First-principles data

amorphous InGaZnO4 of low density (4.75 g/cm³), O atom (bonded to 1 In, 1 Ga and 1 Zn; to 1 In, 2 Ga and 1 Zn without the defect; 3.31 Å from the defect) at interstitial H (charge +1; as a hydroxyl; nearest metals In at 2.6 Å, In at 2.6 Å, Zn at 3.7 Å, Zn at 3.7 Å and Zn at 3.8 Å) | LAK on r2SCAN geometries (remark: such values missed their lab check; a learned potential made the glass; the sign means little, as η is near 1) | ¹⁷O QCC (C_Q): -5.24 MHz
amorphous mixed oxide of indium, gallium and zinc in the atomic proportions 5:1:3, O atom (bonded to 2 In and 1 Zn; to 2 In and 2 Zn without the defect; 3.53 Å from the defect) at an O vacancy (charge +2; the missing O was bonded to 1 Ga and 2 Zn; nearest metals Zn at 2.4 Å, Zn at 2.5 Å, Ga at 2.7 Å, In at 2.9 Å and Ga at 3.4 Å) | r2SCAN (remark: such values missed their lab check; a learned potential made the glass) | ¹⁷O QCC (C_Q): 3.93 MHz | quadrupole asymmetry parameter η: 0.33
amorphous mixed oxide of indium, gallium and zinc in the atomic proportions 10:1:1, O atom (bonded to 4 In at 2.13 to 2.39 Å), defect-free, quenched sample 4 | LAK on r2SCAN geometries (remark: such values missed their lab check; a learned potential made the glass) | ¹⁷O QCC (C_Q): 1.12 MHz
amorphous InZnO_x (In/Zn = 5/1), O atom (bonded to 3 In and 1 Zn; 3.33 Å from the defect) at interstitial H (charge +1; as a hydroxyl; nearest metals In at 2.4 Å, Zn at 2.5 Å, In at 2.6 Å, Zn at 2.9 Å and In at 3.2 Å) | r2SCAN (remark: such values missed their lab check; a learned potential made the glass) | ¹⁷O QCC (C_Q): -3.03 MHz | quadrupole asymmetry parameter η: 0.78